an extra H atom in amorphous Ti60Ni40, in one cell, at the most stable site, with nearby atoms Ti 1.89, Ti 1.90, Ti 1.90, Ti 1.94 Å away, without zero-point energy by RPBE on rescaled r2SCAN geometries (remark: the same calculation in r2SCAN missed its lab check on diffusion barriers; a learned potential made the glass) => solution energy at the most stable site (per atom, from H2 gas) -0.60 eV
exchange reaction Rh(CH2CHCH2)3(g) + AlI3(g) → Rh(CH2CHCH2)2I(g) + Al(CH2CHCH2)I2(g) by PW6B95-D3(BJ)//ωB97X-D3(BJ) (remark: not checked against measurements) => reaction enthalpy at 298 K 36.5 kJ/mol
amorphous gallium zinc oxide with an atomic Ga:Zn ratio of 1:2, O atom (bonded to 1 Ga and 2 Zn; to 1 Ga and 3 Zn without the defect; 3.97 Å from the defect) at an O vacancy holding two H (charge 0; as two H on metals; the missing O was bonded to 2 Ga and 1 Zn; nearest metals Ga at 1.8 Å, Zn at 2.0 Å, Zn at 2.5 Å, Zn at 2.6 Å and Zn at 3.5 Å) by HSE06 on r2SCAN geometries (remark: such values missed their lab check; a learned potential made the glass; includes a lasting rearrangement of the glass) => quadrupole coupling C_Q of ¹⁷O 4.62 MHz
an extra Ru atom in borophosphosilicate glass with three B and two P to 14 Si, charge -1, Fermi level at mid-gap, mean over cells' lowest sites by HSE06 on r2SCAN geometries (remark: not checked against measurements; the glass is a bond-switching model) => solution energy (against a free Ru atom) -0.03 eV
perovskite polymorph of KTaO3, (001) film at +3% biaxial strain, space group Amm2, pseudocubic axes a ≤ b, single domain at 0 K and fixed strain by DFT (PBEsol) (remark: the same calculation in r2SCAN+rVV10 missed its lab check; the soft mode is very sensitive to the pseudopotentials) => permittivity between fields of ±1 MV/cm (normal to the film) 36.7, polarization induced by 1 MV/cm (normal to the film) 3.16 μC/cm², energy density stored at 1 MV/cm (normal to the film) 1.58 J/cm³
monoclinic zirconia, cadmium incorporated on the zirconium sublattice, charge-state-specific ground-state geometry by hybrid DFT (HSE06) (remark: not checked against measurements) => transition level above the valence band top at a hydrostatic volume change of -1.5% (0/-2) 1.392 eV, transition level above the valence band top at a hydrostatic volume change of +1.5% (0/-2) 1.383 eV, transition level above the valence band top at -2% biaxial strain in the (001) plane (0/-2) 1.459 eV, transition level above the valence band top at +2% biaxial strain in the (001) plane (0/-2) 1.374 eV, transition level above the valence band top at -1% strain under uniaxial stress along [100] (0/-2) 1.401 eV, transition level above the valence band top at +1% strain under uniaxial stress along [100] (0/-2) 1.368 eV
(001) face of bare monoclinic HfO2, ordered monolayer of the sulfonic acid C18H38O3S (R-SO3H → RSO3* + H*, R = octadecyl, H* on a surface anion), grafting density 2.53 molecules/nm², 2 per simulation cell by rev-vdW-DF2 (remark: includes a rearrangement of the surface) => number of gauche bonds in the tails 0 per cell, mean number of bonds to the surface 2 per molecule, mean bond length from the molecule's O to the surface's Hf 2.19 Å
bare (0001)-oriented ruthenium surface, F atom (bonded to Hf, and to Ru of the surface; one of 3 alike) of intact adsorbed HfF4, areal coverage of 0.99 per square nanometer by r2SCAN+rVV10 => bond length F-Hf 2.03 Å, bond length F-Ru (to the surface) 2.24 Å, height above the adsorbate-free surface's top heavy atom 2.3 Å
gas-phase dissociative electron attachment e⁻ + Zn(OMe)2 → Zn(OMe)⁻ + OCH3 by CCSD(T)//ωB97X-D3(BJ) (remark: not checked against measurements) => thermochemical threshold energy at 0 K 2.02 eV
the gas-phase dissociative electron attachment e⁻ + GeH(CF3) → GeH + CF3⁻ by r2SCAN-D4//ωB97X-D3(BJ) (remark: not checked against measurements) => thermochemical threshold energy at 0 K 1.00 eV
SiFI2* → SiI2* + F* on Co/Si-terminated CoSi(100) by harmonic transition-state theory on rev-vdW-DF2 (remark: this method missed its lab check on barriers) => log10 of the forward rate constant in s⁻¹ (200 °C) -4.0, log10 of the forward rate constant in s⁻¹ (300 °C) -1.0, log10 of the forward rate constant in s⁻¹ (400 °C) 1.1, log10 of the backward rate constant in s⁻¹ (300 °C, per site at unit coverages) 0.2
aqueous equilibrium [Ni(H2O)6]²⁺ + C2H4O7P2⁴⁻ ⇌ [Ni(C2H4O7P2)(H2O)4]²⁻ + 2 H2O, ligand, in any protonation state: 1-hydroxyethane-1,1-diphosphonate by r2SCAN-D4/SMD//B3LYP-D4 with 12 explicit outer waters (remark: the same calculation in ωB97M-V/SMD missed its lab check; the method's mean absolute error on like measurements is 1.9 log units) => log10 of the binding constant at 25 °C 13.5
amorphous In-Ga-Zn oxide (In:Ga:Zn = 10:1:1), O atom (bonded to 3 In; 3.86 Å from the defect) at an O vacancy holding one H (charge +1; as H on metal; the missing O was bonded to 3 In and 1 Zn; nearest metals In at 2.1 Å, In at 2.2 Å, Zn at 2.4 Å, In at 2.8 Å and In at 3.4 Å) by DFT (r2SCAN) (remark: such values missed their lab check; a learned potential made the glass; the sign means little, as η is near 1) => quadrupole coupling C_Q of ¹⁷O -4.53 MHz, field-gradient asymmetry η 0.97
gaseous SiMe2(nPr), name: dimethyl(propyl)silicon by ωB97X-D3(BJ) => zero-point energy 4.583 eV
CHNHC_ads on nickel (111) by r2SCAN+rVV10//rev-vdW-DF2 (remark: the same calculation in rev-vdW-DF2 missed its lab check) => formation energy (against CH4(g), NH3(g) and H2(g)) 3.95 eV
alpha-quartz silica in P3_221, no. 154, phosphorus incorporated on the silicon sublattice neighboring phosphorus incorporated on the silicon sublattice, charge +1, spin 1/2, about C1 symmetry, nucleus: O with 1 P at 1.60 Å and 1 Si at 1.64 Å, 1.6 Å from the atom with the most spin by hybrid DFT (HSE06) (remark: this charge is never the stable one) => principal ¹⁷O hyperfine value (smallest in size) -77.6 MHz, principal ¹⁷O hyperfine value (middle in size) -79.6 MHz, principal ¹⁷O hyperfine value (largest in size) -157 MHz, core-polarization part of the isotropic ¹⁷O hyperfine coupling 19.6 MHz
Ru(EtCp)2 adsorbed on 4H-SiC(0001), with one OH on each top Si atom, adsorbed as the whole molecule, 1.02 per square nanometre by rev-vdW-DF2//r2SCAN+rVV10 (remark: not checked against measurements; an idealized termination) => adsorption energy (negative if bound) -0.66 eV
amorphous InGaZnO4 of low density (5.53 g/cm³), O atom (bonded to 2 In and 1 Zn at 1.94 to 2.07 Å), defect-free, quenched sample 5 by DFT (r2SCAN) (remark: such values missed their lab check; a learned potential made the glass) => quadrupole coupling C_Q of ¹⁷O 4.75 MHz, field-gradient asymmetry η 0.07
the reaction Co(tmeda)Cl2(g) + 3/2 Si2H6(g) → CoSi2(s) + tmeda(g) + SiCl2(g) + 9/2 H2(g), tmeda: tetramethylethylenediamine by r2SCAN+rVV10//rev-vdW-DF2 (remark: this method missed its lab check, putting depositions too far uphill) => electronic reaction energy -0.25 eV, reaction free energy with each gas at 1 bar (200 °C) -2.65 eV, reaction free energy with each gas at 1 bar (300 °C) -3.09 eV, reaction free energy with each gas at 1 bar (400 °C) -3.53 eV
Al2O3 on As-terminated In0.5Ga0.5As(001), As atom (bonded to 1 H at 1.52 Å, 1 Ga at 2.49 Å, 1 Al at 2.57 Å and 1 In at 2.79 Å; 1.0 Å into the In0.5Ga0.5As from the interface) in a stack by PBEsol ΔSCF on HSE06 geometries (remark: atoms' shifts narrowly missed their lab check; one small model of the interface; the alloy is an ordered stand-in) => core-level As 3d binding-energy shift (relative to the mean line inside the In0.5Ga0.5As) 0.62 eV, initial-state part of the As 3d shift (relative to the mean line inside the In0.5Ga0.5As) 0.30 eV, final-state (screening) part of the As 3d shift (relative to the mean line inside the In0.5Ga0.5As) 0.32 eV
Mo5Si3 (pentamolybdenum trisilicide) in I4/mcm, no. 140, nitrogen interstitial by RPBE + defect scattering theory (remark: not checked against measurements) => residual resistivity in the dilute limit (averaged over directions) 38.9 μΩ cm per at.%
MgO in Fm-3m, Sb on Mg's site, charge +3 by DFT (r2SCAN) => displacement of Sb from the lattice site 0.00 Å
(Ca, F) co-doped rutile TiO2 with 1 Ca replacing Ti and 2 F replacing O in 8 formula units, stress-free P1 cell, most stable atomic arrangement found, axes from the ideal rutile unit cell (a ≤ b) by DFT (LDA) (remark: not checked against measurements; undoped rutile TiO2 comes out much too soft; includes local shifts around the defects) => mean polar displacement of Ti along a 0.027 Å, mean polar displacement of Ti along b 0.026 Å, mean polar displacement of Ti along c 0.069 Å
HfF4 (amorphous), ligand transfer F* + SiHCl(CH3)2 → Cl* + SiHF(CH3)2, which hands Cl to a top Hf atom (originally bonded to 6 F), lateral cell area of 1.39 nm² by transition-state theory on ωB97M-V//r2SCAN+rVV10 (remark: r2SCAN+rVV10 missed its lab check on barriers; one site of one small amorphous model) => log10 of the rate of crossing the barrier in s⁻¹ (from the gas at 1 Torr, per free site, 150 °C) 2.1, log10 of the rate of crossing the barrier in s⁻¹ (from the gas at 1 Torr, per free site, 250 °C) 1.7, log10 of the rate of crossing the barrier in s⁻¹ (from the gas at 1 Torr, per free site, 350 °C) 1.5, log10 of the rate constant of crossing the barrier in s⁻¹ (from the adsorbed state, 150 °C) 5.0, log10 of the rate constant of crossing the barrier in s⁻¹ (from the adsorbed state, 250 °C) 6.4, log10 of the rate constant of crossing the barrier in s⁻¹ (from the adsorbed state, 350 °C) 7.4